Simulation summary

Within rev-vdW-DF2, orthorhombic ZrV2C2 in Immm (remark: doubtful: it includes the strain energy of another functional's geometry) is found to have an E_f of -0.7 eV atom⁻¹.
rhombohedral Sc2FeCo3 in R-3m was studied in MACE-MPA-0 (machine-learned potential), where its E_f equals -0.3 eV atom⁻¹.